We ran r2SCAN meta-GGA on a Ga atom (bonded to 5 O; 3.56 Å from the defect) at an O vacancy (charge +2; the missing O was bonded to 2 Ga and 2 Zn; nearest metals Ga at 2.1 Å, Zn at 2.2 Å, Ga at 2.4 Å, Ga at 3.5 Å and Zn at 3.5 Å) in non-crystalline Ga-Zn oxide of metal composition Ga:Zn = 2:1 (remark: not checked against measurements; a learned potential made the glass; includes a lasting rearrangement of the glass; without the cell's charged background, about 0.2 eV higher per unit of positive charge; with the core hole its sign may differ) and found that its initial-state Ga 1s binding-energy shift (relative to its element's mean in the defect-free film) is 0.00 eV and its initial-state Ga 1s binding-energy shift (relative to the same atom without the defect) is 0.45 eV.
We ran r2SCAN meta-GGA on a Ga atom (bonded to 5 O; to 4 O without the defect; 2.90 Å from the defect) at interstitial H (charge -1; as a hydroxyl; nearest metals Ga at 2.6 Å, In at 2.7 Å, Ga at 2.8 Å, Ga at 2.9 Å and Ga at 3.2 Å) in non-crystalline In-Ga oxide of metal composition In:Ga = 1:5 (remark: not checked against measurements; a learned potential made the glass; metals trap two of the electrons, and in HSE06 such forms are almost never as stable as charge +1; includes a lasting rearrangement of the glass; without the cell's charged background, about 0.2 eV higher per unit of positive charge; with the core hole its sign may differ) and found that its initial-state Ga 1s binding-energy shift (relative to its element's mean in the defect-free film) is -0.01 eV and its initial-state Ga 1s binding-energy shift (relative to the same atom without the defect) is -0.04 eV.
When a Ga atom (bonded to 5 O; 3.39 Å from the defect) at interstitial H (charge -1; as H on metal; nearest metals Ga at 1.5 Å, Ga at 2.6 Å, Ga at 2.6 Å, Ga at 2.7 Å and Ga at 3.4 Å) in non-crystalline Ga2O3 is calculated with r2SCAN meta-GGA (remark: not checked against measurements; a learned potential made the glass; usually not the lowest form at this charge; without the cell's charged background, about 0.2 eV higher per unit of positive charge; with the core hole its sign may differ), the initial-state Ga 1s binding-energy shift (relative to its element's mean in the defect-free film) is -0.34 eV and the initial-state Ga 1s binding-energy shift (relative to the same atom without the defect) is -0.06 eV.
We ran r2SCAN meta-GGA on a Ga atom (bonded to 4 O; 3.90 Å from the defect) at interstitial H (charge +1; as a hydroxyl; nearest metals Ga at 2.4 Å, Ga at 2.5 Å, In at 2.7 Å, Ga at 2.9 Å and Ga at 3.0 Å) in amorphous oxide with a metal composition of In:Ga:Zn = 2:3:1 (remark: not checked against measurements; a learned potential made the glass; without the cell's charged background, about 0.2 eV higher per unit of positive charge; with the core hole its sign may differ) and found that its initial-state Ga 1s binding-energy shift (relative to its element's mean in the defect-free film) is 0.09 eV and its initial-state Ga 1s binding-energy shift (relative to the same atom without the defect) is 0.15 eV.